DFT results

At the GFN1-xTB (tight binding) level, Si3C2 in R3m (-4.5% biaxial strain in the (0001) plane, other dimensions held) shows a calculated band gap of 0.0 eV.
According to HSE06@PBE, Ge2MgO6Zn in R3, #146 has a calculated band gap of 5.2 eV.
According to mBJ, polar orthorhombic zirconia (under biaxial strain of +2% in the (100) plane, other dimensions fixed) has a calculated band gap of 4.7 eV. In experiments on ZrO2 (phase not stated), the band gap is 5.8 eV (gate oxide).
At the PBE0@PBE level, MgSiO3 (magnesium metasilicate) in C2/m, #12 (under biaxial strain of +3% in the (100) plane, other dimensions fixed) shows a calculated band gap of 6.9 eV. Experiment gives unstrained MgSiO3 (enstatite, Pbca) a band gap of 8.8 eV (300 K, normal-incidence specular reflectance).
According to GW (G₀W₀@PBE), CaMg2Bi2 in P-3m1 has a calculated band gap of 1.0 eV.
At the SCAN level, cubic perovskite SrNbO3 in Pm-3m (-2.4% biaxial strain in the (001) plane) shows a calculated band gap of 0.0 eV.
According to HSE06, Hg4S7SeZn4 in P3m1, #156 (under uniaxial strain of -4.5% in the [0001] direction) has a calculated band gap of 1.2 eV.
According to PBE0@PBE, HfZrO4 (HZO) in P-4m2, #115 has a calculated band gap of 7.0 eV.